DFT results

Task: estimate the r2SCAN ΔSCF on r2SCAN+rVV10 geometries result for a Mo atom (in F5Mo; bonded to 5 F, and to O of the surface) of reacted MoF6 (split into F5Mo (on O) and F (on Hf)) on aminated monoclinic HfO2(001), with 3.8 bridging NH2 and 3.8 bridging OH per nm² (coverage 0.95 per nm²) (remark: not checked against measurements; the surface is metastable, as it has a lower form; other products may be lower; less sure for a transition metal in a compound).
Answer: initial-state contribution to the molybdenum 3d5/2 chemical shift from molybdenum with 6 bonded fluorine neighbours in MoF6 vapour -2.93 eV